First-principles data

polonium(II) sulfide (PoS) [No. 1] by r2SCAN+rVV10 -> electron effective mass 0.50 m₀
C15H14N2O2 [No. 2] by r2SCAN+rVV10 -> electron effective mass 4.10 m₀
Cd3O2S [No. 9] by r²SCAN -> electron effective mass 0.10 m₀
BrF5Hg [No. 15] by r2SCAN+rVV10 -> electron effective mass 1.30 m₀
BaRb2Se4Sn [No. 121] by r2SCAN+rVV10 -> electron effective mass 0.41 m₀
Cs2Ni3S4 [No. 69] by r²SCAN -> electron effective mass 1.40 m₀
CuInMn2Se4 [No. 121] by r2SCAN+rVV10 -> electron effective mass 0.26 m₀
germanium(II) sulfide (GeS) [No. 129] by r2SCAN+rVV10 -> electron effective mass 0.22 m₀
strontium indium oxide (SrIn2O4) [No. 227] by r²SCAN -> electron effective mass 0.31 m₀
KCaAl2F9 [C2221] by r²SCAN -> electron effective mass 0.57 m₀
C9H10AgClN6O4 [No. 2] by r2SCAN+rVV10 -> electron effective mass 8.60 m₀
C14H13BrN2O2S [No. 2] by r2SCAN+rVV10 -> electron effective mass 7.70 m₀
KGaO2 [Pbca] by r²SCAN -> electron effective mass 0.40 m₀
RbCrUO6(OH)·H2O [No. 14] by r²SCAN -> electron effective mass 7.30 m₀
GaNiO6Te [No. 163] by r2SCAN+U -> electron effective mass 6.70 m₀
Fe8GaO16Zn3 [No. 6] by r2SCAN+U -> electron effective mass 2.40 m₀
CsCuDy2S4 [No. 63] by r²SCAN -> electron effective mass 0.62 m₀
AgBr6Ce [No. 2] by r2SCAN+rVV10 -> electron effective mass 1.20 m₀
BaInO4Y [No. 14] by r²SCAN -> electron effective mass 0.38 m₀
Mg30CoNbO32 [P4/mmm] by r2SCAN+U -> electron effective mass 39.00 m₀
Cs2F6Li2Ni [No. 12] by r2SCAN+U -> electron effective mass 10.00 m₀
MgNiMnO(PO4)2 [Pnma] by r2SCAN+U -> electron effective mass 0.89 m₀
MgNpO6Pt [No. 163] by r²SCAN -> electron effective mass 5.60 m₀
lithium potassium sulphate (KLiSO4) [No. 33] by r²SCAN -> electron effective mass 0.61 m₀
Br2Ca2Se [No. 164] by r2SCAN+rVV10 -> electron effective mass 0.63 m₀
Ba5MnN5 [No. 12] by r²SCAN -> electron effective mass 5.30 m₀
Ba2BiO6V [No. 36] by r²SCAN -> electron effective mass 1.40 m₀
CsO4SrTa [No. 11] by r²SCAN -> electron effective mass 0.54 m₀
RaSiN2 [Cmce] by r²SCAN -> electron effective mass 0.31 m₀
BiF3IK [No. 12] by r²SCAN -> electron effective mass 1.20 m₀
SrAgScSe3 [C2/m] by r²SCAN -> electron effective mass 0.58 m₀
NaCu4(AsO4)3 [C2/c] by r²SCAN -> electron effective mass 13.00 m₀